Calculated properties

Sr2Pd (Pnma), (001) surface, 9.6 Å film by HSE06 hybrid DFT => theoretical bandgap energy 0.00 eV
Cs2TeCl4Br2(100) surface (I4/mmm), film thickness 15.1 Å by r2SCAN meta-GGA => theoretical bandgap energy 2.62 eV